Computed values

[PBE+D3(BJ)] W2ZrS6 (space group P3m1), -1% biaxial strain in the (0001) plane (remark: doubtful): density of states within about 0.2 eV of the Fermi level = 0.134 states/eV per atom
[DFT-PBEsol] alpha-WC: density of states within about 0.2 eV of the Fermi level = 0.148 states/eV per atom
[DFT-PBEsol] trigonal GaBPAs (space group P3m1), -0.8% biaxial strain parallel to (0001): density of states within about 0.2 eV of the Fermi level = 0.131 states/eV per atom, energy relative to the unstrained cell = 1.400 meV/atom, mean in-plane stress, positive in tension = -1.668 GPa
[rev-vdW-DF2] hexagonal MoTaS4 (space group P-6m2): density of states within about 0.2 eV of the Fermi level = 0.394 states/eV per atom
[DFT-PBEsol] Al3Ag (space group Pm-3m): density of states within about 0.2 eV of the Fermi level = 0.344 states/eV per atom, mean Fermi velocity = 12.89 10⁵ m/s, shear modulus (Hill average) = 23.34 GPa, Young's modulus (Hill average) = 64.53 GPa, elastic constant C11 = 152.3 GPa, elastic constant C12 = 61.03 GPa
[DFT-r2SCAN] tetragonal RuSn2 (space group I4/mcm): density of states within about 0.2 eV of the Fermi level = 0.601 states/eV per atom
[DFT-PBEsol] rhombohedral Nb2Si3C5 (space group R3m), -2% [0001] uniaxial strain: density of states within about 0.2 eV of the Fermi level = 0.332 states/eV per atom, energy relative to the unstrained cell = 4.836 meV/atom, uniaxial stress, positive in tension = -6.496 GPa
[DFT-PBE] orthorhombic HfNbGe4 (space group F222), -3% biaxial strain parallel to (001): density of states within about 0.2 eV of the Fermi level = 0.296 states/eV per atom, energy relative to the unstrained cell = 25.01 meV/atom, mean in-plane stress, positive in tension = -8.360 GPa
[DFT-PBEsol] tetragonal Ni2MnGa (space group I4/mmm): density of states within about 0.2 eV of the Fermi level = 0.451 states/eV per atom, mean Fermi velocity = 4.438 10⁵ m/s, spin polarisation near the Fermi level = 7.19 %, largest spin moment on one atom = 3.117 μB [measured: Ni2MnGa (phase not stated): ordered moment = 2.8 μB (for Mn, 100 K, polarised neutron diffraction)]
[DFT-PBEsol] tetragonal HfNbN2 (space group P4/mmm): density of states within about 0.2 eV of the Fermi level = 0.417 states/eV per atom, mean Fermi velocity = 8.839 10⁵ m/s
[DFT-PBEsol] tetragonal Zr2Ge2TeO (space group P4mm), P = 5 GPa (remark: doubtful: the average over energy may be far from the value at the Fermi level itself, and can even change the other way): density of states within about 0.2 eV of the Fermi level = 0.166 states/eV per atom
[PBE+D2] cubic Nb6AlSb (space group Pm-3): density of states within about 0.2 eV of the Fermi level = 1.349 states/eV per atom
[DFT-r2SCAN] Sc2Ga2As3N (space group I4/mmm), on the lattice of Sc2In2As3N: density of states within about 0.2 eV of the Fermi level = 0.182 states/eV per atom
[rev-vdW-DF2] orthorhombic PbSiCSn (space group Pmm2), uniaxial ε_[010] = +2%, ε⊥ = 0: density of states within about 0.2 eV of the Fermi level = 0.279 states/eV per atom, mean Fermi velocity = 8.578 10⁵ m/s, uniaxial stress, positive in tension = 1.634 GPa
[WC] orthorhombic CoPdPAs (space group Pmm2): density of states within about 0.2 eV of the Fermi level = 0.560 states/eV per atom
[DFT-PBE] L10 NiFe, -1% biaxial strain parallel to (001): density of states within about 0.2 eV of the Fermi level = 0.622 states/eV per atom, mean Fermi velocity = 4.752 10⁵ m/s, spin polarisation near the Fermi level = -46.66 %, largest spin moment on one atom = 2.800 μB, energy relative to the unstrained cell = 2.137 meV/atom, mean in-plane stress, positive in tension = -3.202 GPa [measured: unstrained Fe0.5Ni0.5 (alloy, Fm-3m): ordered moment = 2.6 μB (for Fe, neutron diffraction and magnetometry)]
[DFT-PBE] tetragonal Zr2PtNi (space group P4/mmm): density of states within about 0.2 eV of the Fermi level = 1.109 states/eV per atom, mean Fermi velocity = 3.998 10⁵ m/s
[DFT (LDA)] orthorhombic Ni3Cu3Sn2 (space group Amm2): density of states within about 0.2 eV of the Fermi level = 0.557 states/eV per atom
[DFT-PBE] rhombohedral Pt2Cd3Sn (space group R3m): density of states within about 0.2 eV of the Fermi level = 0.460 states/eV per atom
[DFT-r2SCAN] Ni3Au2Cd3 (space group Pmmm) (remark: doubtful): density of states within about 0.2 eV of the Fermi level = 0.369 states/eV per atom
[DFT-PBE] orthorhombic W6Ag (space group Fmmm), (100) in-plane biaxial strain of +1.6%, no out-of-plane cell relaxation: density of states within about 0.2 eV of the Fermi level = 0.556 states/eV per atom, mean in-plane stress, positive in tension = 7.999 GPa
[vdW-DF] orthorhombic PdNiSi2 (space group Pmn21), in the unit cell of PdNiGe2: density of states within about 0.2 eV of the Fermi level = 0.390 states/eV per atom
[LAK] orthorhombic PdNi3 (space group Cmmm): density of states within about 0.2 eV of the Fermi level = 0.566 states/eV per atom, mean Fermi velocity = 4.201 10⁵ m/s, spin polarisation near the Fermi level = -52.21 %, largest spin moment on one atom = 0.970 μB
[SCAN] trigonal PbGe3 (space group P3m1): density of states within about 0.2 eV of the Fermi level = 0.182 states/eV per atom, mean Fermi velocity = 4.291 10⁵ m/s